First-principles data

When the surface reaction N2(ad) → 2 N(ad) on Ru(0001) with coadsorbed NH (9.8 nm⁻²) (surface cell area 1.02 nm²) is calculated with rev-vdW-DF2 (remark: the barrier may be too high, as the path starts above the reactants' lowest state; the layer rearranges into a higher form than its reference, and a lower one may exist), the N···N distance in the TS, breaking bond is 1.79 Å, the modulus of the imaginary harmonic frequency of the transition structure on a rigid slab is 574 cm⁻¹, the net Bader charge of the adsorbate at the transition state is -1.26 e and the ZPE correction to Ea,fwd is -0.06 eV.
When gaseous In(OH)3 is calculated with PBE0-D3(BJ), the electric dipole moment is 0.00 D, the E_HOMO is -8.75 eV, the calculated HOMO-LUMO energy gap is 6.69 eV, the E_ZPE is 103.3 kJ/mol, the standard-state entropy at 298 K is 336 J/(mol K) and the harmonic wavenumber of the strongest infrared band is 276 cm⁻¹.
We ran r²SCAN+rVV10 on layered hexagonal (held flat) AlN with Gd on 16.7% of the cation sites (clamped to the wurtzite phase's (0001) plane at -1% biaxial strain, one quasi-random Al40Gd8N48 cell) (remark: not checked against measurements) and found that its energy referenced to the wurtzite film is 493.4 meV per formula unit.
When diffusion of interstitial Sn in Ti2N (space group No. 136) is calculated with DFT-r2SCAN, the Sn magnetic moment in the lowest-energy configuration is 0.0 μB, the relaxation volume in the lowest-energy state is 21.3 Å3, the shortest Sn-Ti distance in the lowest-energy state is 2.38 Å and the shortest Sn-N distance in the lowest-energy state is 2.80 Å.
When the gas-phase reaction SiBr(CH3)3 → Si(CH2)(CH3)2 + HBr is calculated with transition-state theory on PBE0-D3(BJ) with Lindemann falloff (remark: the same calculation in ωB97M-V missed its lab check on main-group rates; the saddle lies below the separated products), the log10(k_uni/s⁻¹) at 300 °C, 100 Pa N2 buffer gas is -12.6.
We ran CCSD(T)//ωB97X-D3(BJ) on the gas-phase dissociative ionization e⁻ + SnMe3Br → SnMe2Br⁺ + CH3 + 2 e⁻ (remark: not checked against measurements) and found that its thermochemical onset at 0 K is 9.88 eV.
We ran DFT-r2SCAN on an O atom (bonded to 1 In, 1 Ga and 2 Zn; 3.25 Å from the defect) at an O vacancy (charge 0; the missing O was bonded to 2 Ga and 2 Zn; nearest metals Ga at 1.5 Å, Zn at 1.8 Å, Zn at 1.9 Å, Ga at 2.4 Å and Zn at 3.5 Å) in non-crystalline InGaZnO4 formed by cooling at 3 kelvin per picosecond (remark: such values missed their lab check; a learned potential made the glass) and found that its ¹⁷O NMR quadrupolar coupling parameter C_Q is -2.36 MHz and its η (EFG) is 0.82.
We ran DFT-HSE06 on B2 TiRh (space group No. 221) (remark: not checked against measurements; the lattice has imaginary phonons at 295 K in one or more functionals; this method has a lower state, which isn't used) and found that its G/A (ballistic) across (001) is 1.31 ×10¹⁵ S/m², its G/A (ballistic) across (110) is 1.34 ×10¹⁵ S/m², its G/A (ballistic) across (111) is 1.36 ×10¹⁵ S/m² and its mean ballistic G/A, averaged over all planes is 1.34 ×10¹⁵ S/m².
When Mn dopant on the Ti sublattice at the (100)-plane 180° domain wall in tetragonal PbTiO3 (pseudomorphic to SrTiO3, q = 0, defect coordinates (0.5, 0.5, 0.5) referred to the non-polar parent structure, defect coverage of one per 65 Å² of wall) is calculated with r²SCAN+rVV10, the distance from Mn to its nearest bonded neighbor at the lowest-energy domain-wall site is 1.82 Å, the Bader charge of Mn at its most stable site at the domain wall is 1.99 e, the magnetic moment of Mn (at its best place at the wall) is 2.66 μB, the minimum bond length at Mn in the domain where the defect is lowest in energy is 1.78 Å, the Bader charge of Mn in its preferred domain is 1.98 e and the magnetic moment of Mn (in its preferred domain) is 2.63 μB.
When the reactant complex of the gas-phase reaction Hf(CH3O)3Cp + C6H5OH → Hf(OC6H5)(CH3O)3 + CpH (singlet; second reactant: a molecular model of a phenolic hydroxyl; surface modeled: an oxidised carbon mask, or a resist) is calculated with PW6B95-D3(BJ)//ωB97X-D3(BJ) (remark: not checked against measurements), the ΔH(298 K) relative to separated reactants is -40.2 kJ/mol.
We ran r²SCAN+rVV10 on the reaction PH3(g) → PH2* + H* (dissociative adsorption; PH2 goes to the Ge atom and H to the P atom) at the two atoms of one dimer (bare Ge and bare P) on unpassivated, adsorbate-free Ge(001) surface, 2×1 (2.56 nm² surface cell) and found that its transition-state interatomic distance of the P–Ge bond made in the reaction is 2.37 Å, its transition-state interatomic distance of the H–P bond made in the reaction is 1.83 Å, its transition-state interatomic distance of the P–H bond broken in the reaction is 1.64 Å and its νi(TS), lower bound is 970 cm⁻¹.
We ran r²SCAN-D4//ωB97X-D3(BJ) on the gas-phase dissociative electron attachment e⁻ + ZrS → Zr⁻ + S (remark: not checked against measurements; a ground state's spin is unsure; an atom's spin-orbit lowering may be too small) and found that its thermochemical onset at 0 K is 5.19 eV.
We ran DFT-r2SCAN on substitutional Zn in α-Ti (space group No. 194) (remark: the same calculation in PBEsol missed its lab check) and found that its minimum principal component of the elastic dipole tensor (positive = expansive) is -3.4 eV, its second-largest principal component of the elastic dipole tensor (positive if the defect expands the lattice) is -3.4 eV and its largest principal value of the elastic dipole tensor (positive for lattice expansion) is -2.0 eV.
We ran optB88-vdW//rev-vdW-DF2 on the reaction SiCl3F* → SiCl2F* + Cl* on Si-terminated MnP-type RhSi(011) (axes b < a < c) (remark: not checked against measurements) and found that its surface reaction energy ΔE, each adsorbate in its own cell is -1.26 eV.
We ran harmonic transition-state theory on optB88-vdW//rev-vdW-DF2 on the elementary step AlF2* + * → AlF* + F* on Mo(321) (remark: the same calculation in rev-vdW-DF2 missed its lab check on barriers) and found that its base-10 logarithm of the forward reaction rate constant in s⁻¹ at 200 °C is 11.1, its base-10 logarithm of the forward reaction rate constant in s⁻¹ at 300 °C is 11.4, its base-10 logarithm of the forward reaction rate constant in s⁻¹ at 400 °C is 11.5 and its log10 of the site-normalized backward rate constant in s⁻¹ at unit coverages, 300 °C is 9.0.
When Ni on the Ca site in α-CaF2 is calculated with DFT-HSE06 (remark: this charge state isn't settled), the nearest-neighbour Ni–F distance, charge state 0 is 2.11 Å, the off-centre displacement of the Ni atom at charge 0 is 0.00 Å, the nearest-neighbour Ni–F distance, charge state -1 is 2.02 Å, the off-centre displacement of the Ni atom at charge -1 is 1.09 Å, the nearest-neighbour Ni–F distance, charge state -3 is 2.15 Å and the off-centre displacement of the Ni atom at charge -3 is 1.13 Å.